DFT results

1. AgScSe2 in P212121: HSE06 calculated minimum vertical gap between the valence and conduction bands 1.73 eV, crystal density 5.75 g/cm^3, formation energy ΔEcp relative to the most competing phases 22 meV atom⁻¹; vs expt.: density = 5.33 g/cm³ (orthorhombic, AgErSe2 type, X-ray density)
2. CBr3F (tribromofluoromethane) in Pnma: HSE06+D3 calculated minimum vertical gap between the valence and conduction bands 4.81 eV, crystal density 3.44 g/cm^3, formation energy ΔEcp relative to the most competing phases 202 meV atom⁻¹
3. Cu2BeSiTe4 in I-4: HSE06+D3 calculated minimum vertical gap between the valence and conduction bands 1.89 eV, calculated Eg^SOC 1.28 eV, crystal density 5.86 g/cm^3, formation energy ΔEcp relative to the most competing phases -15 meV atom⁻¹
4. Ru2Si3 in Pbcn: HSE06 calculated minimum vertical gap between the valence and conduction bands 1.09 eV, calculated Eg^SOC 1.08 eV; vs expt.: band gap = 0.7 eV (orthorhombic, resistivity vs temperature)
5. K2PbO3 in Cmc21: HSE06 calculated minimum vertical gap between the valence and conduction bands 2.75 eV
6. SrCrF4 in I4/mcm: r2SCAN+U calculated minimum vertical gap between the valence and conduction bands 3.26 eV, calculated Eg^SOC 3.21 eV
7. Al3O3N in R-3m: HSE06 calculated minimum vertical gap between the valence and conduction bands 5.86 eV
8. (CH9N6)(C2H3O2N6) in P-1: HSE06+D3 calculated minimum vertical gap between the valence and conduction bands 4.71 eV, crystal density 1.59 g/cm^3, formation energy ΔEcp relative to the most competing phases 369 meV atom⁻¹
9. CaBi2O6 in P-31m: HSE06 calculated minimum vertical gap between the valence and conduction bands 2.83 eV, calculated Eg^SOC 2.67 eV
10. RhSnS in P2_1/c: HSE06 calculated minimum vertical gap between the valence and conduction bands 0.91 eV
11. Ba2Ag2ThSe5 in C2/m: HSE06 calculated minimum vertical gap between the valence and conduction bands 1.96 eV
12. LiVCl4 in C2/m: HSE06 calculated minimum vertical gap between the valence and conduction bands 2.76 eV